DFT results

RPBE gives a single Ni adatom on Fe(100) a distance to the nearest Fe atom (at its lowest site) of 2.42 Å, a height above the clean surface's outermost atom (at its lowest site) of 1.35 Å, a Bader charge (at its lowest site) of -0.36 e and a magnitude of its Hirshfeld spin moment (at its lowest site) of 1.08 μB.